First-principles data

* Si₅C₃Ge₂ [#44], +1% biaxial strain in the (001) plane: PET-OMat-S (machine-learned potential) strain energy E_s 1.788 meV/atom, mean in-plane normal stress in the tension-positive convention 2.040 GPa
* In3GaSe3S, sheet, -0.75% biaxial strain in its plane: DFT-PBEsol strain energy E_s 0.987 meV/atom, average in-plane stress σ_2D (+ tensile, − compressive) -0.595 N/m
* CdHgSeTe [#156], -1.5% uniaxial strain along [0001]: DFT-PBEsol strain energy E_s 1.298 meV/atom, σ_uniaxial (tensile > 0) -0.837 GPa
* BaTi₂Sb₂S [#123], -0.8% uniaxial strain along [001]: PET-OMat-S (machine-learned potential) mean atomic volume 24.6 Å3/atom
* RhAl₂ [#123]: DFT-PBE lowest zone-center optical phonon frequency (negative if imaginary) 179.3 cm^-1
* c-sodium thioantimonate: DFT-HSE06 calculated lowest direct band-gap energy E_dir 3.132 eV
* SbFeO₃ [#160], +1.5% uniaxial strain along [1-100]: LAK magnetic moment 1.00 μB/atom
* Cr₃GeP [#113]: DFT-PBEsol magnetic moment 0.18 μB/atom
* 1T-hafnium diselenide, -1.5% uniaxial strain along [11-20], other dimensions held: PET-OMat-S+D3(BJ) (machine-learned potential) strain energy E_s 2.044 meV/atom, σ_uniaxial (tensile > 0) -1.828 GPa
* MnCuCd₂ [#123], +1.2% biaxial strain in the (001) plane: DFT-PBE magnetic moment 0.94 μB/atom
* PbGe2Si7 [R3m]: PET-OMat-S (machine-learned potential) (remark: without LO-TO splitting) highest optical phonon frequency at Γ 457 cm^-1
* InSn3 [Fm-3m], +1.6% uniaxial strain along [111]: PW91 density of states N(E) averaged over approximately E_F ± 0.2 eV 0.580 states/eV per atom
* cadmium gallate spinel: DFT (LDA) average electron effective mass 0.19 m₀
* Mg₂SSe [#160]: HSE03 calculated lowest direct band-gap energy E_dir 3.571 eV
* Rb2AgSbCl6 [Fm-3m], +2.4% biaxial strain in the (111) plane: DFT-PBEsol average electron effective mass 0.35 m₀
* GaAlSb₂ [#115]: DFT-PBE B_0 47 GPa